Computed values

Compound & System & Theory & Remark & Result \\
\hline
clean rutile TiO2(110) slab & ordered monolayer of the carboxylic acid C12H24O2 (R-COOH → RCOO* + H*, R = undecyl, H* on a surface anion), Γ = 5.23 molecules nm⁻², 2/cell & rev-vdW-DF2 & sensitive to the slab's thickness; not every molecule is bonded to the surface; protons moved, so the layer isn't quite the equation's product & number of gauche defects in the chains 0 per cell; mean count of surface attachment bonds 1 per molecule; average adsorbate–substrate bond length d(O–Ti) 2.06 Å \\
bare Ti(0001) & ordered monolayer of the amine C18H39N (R-NH2 → RNH2*, R = octadecyl), 3.85 molecules per nm², 2 per cell & rev-vdW-DF2 & r2SCAN+rVV10's magnetism here may be an artefact; without spin, though the layer may be magnetic & number of gauche defects in the chains 0 per cell; mean count of surface attachment bonds 1 per molecule; average adsorbate–substrate bond length d(N–Ti) 2.23 Å \\
adsorbate-free Al(111) surface & ordered monolayer of the carboxylic acid C5H10O2 (R-COOH → RCOO* + ½ H2, R = butyl), Γ = 4.84 molecules nm⁻², 1/cell & rev-vdW-DF2 & - & number of gauche defects in the chains 0 per cell; mean count of surface attachment bonds 2 per molecule; average adsorbate–substrate bond length d(O–Al) 1.92 Å \\
adsorbate-free Pd(111) surface & ordered monolayer of the amine C10H6F17N (R-NH2 → RNH2*, R = 1H,1H,2H,2H-perfluorodecyl), Γ = 2.54 molecules nm⁻², 1/cell & rev-vdW-DF2 & r2SCAN+rVV10's magnetism here may be an artefact & number of gauche defects in the chains 0 per cell; mean count of surface attachment bonds 1 per molecule; N_ads–Pd_surf bond distance 2.14 Å \\
adsorbate-free Ag(111) surface & ordered monolayer of the phosphonic acid C12H24F3O3P (R-PO(OH)2 → RPO3H* + ½ H2, R = 12,12,12-trifluorododecyl), Γ = 3.47 molecules nm⁻², 1/cell & rev-vdW-DF2 & - & number of gauche defects in the chains 0 per cell; mean count of surface attachment bonds 3 per molecule; average adsorbate–substrate bond length d(O–Ag) 2.38 Å \\
bare Ru(0001) & ordered monolayer of the phosphonic acid C6H6F9O3P (R-PO(OH)2 → RPO3H* + ½ H2, R = 1H,1H,2H,2H-perfluorohexyl), 2.27 molecules per nm², 1 per cell & rev-vdW-DF2 & - & number of gauche defects in the chains 0 per cell; mean count of surface attachment bonds 3 per molecule; average adsorbate–substrate bond length d(O–Ru) 2.22 Å \\
bare TiC(100) & ordered monolayer of the thiol C8H18S (R-SH → RS* + ½ H2, R = octyl), 5.36 molecules per nm², 1 per cell & rev-vdW-DF2 & - & number of gauche defects in the chains 0 per cell; mean count of surface attachment bonds 3 per molecule; S_ads–C_surf bond distance 1.83 Å; average adsorbate–substrate bond length d(S–Ti) 2.54 Å \\